Calculated properties

- an O vacancy holding two H in amorphous InGaZnO4 (cooled at 270 K/ps), mean over sites: HISS + transition-state theory with r²SCAN prefactors (remark: a learned potential made the glass; not checked against measurements; a larger cell would probably lower r2SCAN's barrier at some sites) log10 of the lowest-barrier hop's rate per second (charge 0, from two H on metals to H2, at 100 °C) -11.8, log10 of the lowest-barrier hop's rate per second (charge 0, from two H on metals to H2, at 250 °C) -4.6, log10 of the lowest-barrier hop's rate per second (charge 0, from two H on metals to H2, at 400 °C) -0.5